Computed values

According to HSE, the •Si≡C3 defect near the interface of SiO₂ on polar-face 4H-SiC in model 3 (0.6 Å into the 4H-SiC from interface 1, the Si face, (0001), of 4H-SiC against SiO2, total charge +1, reaction: Si-H + H on an anion → bare Si + H2) (remark: one path at one site in one model; this method missed its lab check) has an energy of the transition state relative to the neutral dangling bond alone, H2 in the gas and a hole at the valence edge of 4H-SiC of -1.20 eV and an energy of the final state relative to the neutral dangling bond alone, H2 in the gas and a hole at the valence edge of 4H-SiC of -1.66 eV.